First-principles data

Sn₂GeSiO₈ (space group Cmm2, no. 35), -1.5% biaxial strain parallel to (010) by MACE-MPA-0 (machine-learned potential) → ΔE vs. the undeformed cell 8.412 meV/atom, mean in-plane normal stress in the tension-positive convention -8.763 GPa
cadmium diarsenide (space group I4₁22, no. 98), +1% biaxial strain parallel to (001) by PW91 (remark: doubtful: the gap is so narrow that the bands may be crossed or inverted) → calculated band-gap energy 0.1 eV; vs observed: unstrained CdAs2 (tetragonal, I4122): band gap 1.0 eV